Ba3Zr2O5(O2)2 in Cmc21 by r2SCAN+rVV10 -> mean atomic volume 15.2 Å³ per atom
Sr2Bi3 in Pnna by r2SCAN -> density 7.44 g cm⁻³, energy relative to competing phases -10 meV per atom, atomization energy per atom 2.93 eV atom⁻¹, DOS(E_F) 0.26 per eV per atom
BaOs2Ge2 in I4/mmm by r2SCAN -> density 10.50 g cm⁻³, energy relative to competing phases 167 meV per atom, atomization energy per atom 5.42 eV atom⁻¹, DOS(E_F) 0.51 per eV per atom
AgF4 in Cmce by PBE -> density 3.67 g cm⁻³, atomization energy per atom 2.22 eV atom⁻¹, DOS(E_F) 0.69 per eV per atom
Sr2MgSb2 in Cmc21, without spin polarization by PBE -> calculated minimum direct energy gap 1.15 eV
Cs2MnBr6 in Fm-3m by PBE -> mean atomic volume 36.9 Å³ per atom
titanium(III) oxychloride in Pmmn by r2SCAN+U+rVV10 -> formation energy -2.66 eV atom⁻¹; vs experiment: formation enthalpy = -761.5 kJ/mol (FeOCl type, 298 K)
Na2Rh3PdB4 in C222 by r2SCAN -> total magnetic moment per atom 0.00 μ_B/atom
Eu2BrCl3 in Pmn21 by PBE -> formation energy -2.32 eV atom⁻¹
NiMnAc2O6 in R-3 by r2SCAN+U -> largest site-resolved magnetic moment 2.75 μ_B, magnetisation μ_0M 0.48 T
PbSn2F6 in P-1 by r2SCAN -> calculated minimum direct energy gap 4.14 eV
CsAu3Te2 in P63/mmc by HSE06 -> calculated minimum direct energy gap 1.80 eV
CaBi2Cl2 in R-3m by r2SCAN+rVV10 -> total magnetic moment per atom 0.00 μ_B/atom
lithium metaarsenate in C2/c by r2SCAN -> formation energy -1.69 eV atom⁻¹
AgAuS in I41/amd by HSE06 -> calculated minimum direct energy gap 2.70 eV
Sc2RuB6 in P6/mmm by PBE -> mean atomic volume 9.3 Å³ per atom